Simulation summary

| crystal | space group | method | wavenumber of the lowest-lying optical phonon at the Brillouin zone centre (negative if imaginary) [cm-1] |
|---|---|---|---|
| CuLaSc2 | P4mm, #99 | HSE12s | 77.24 |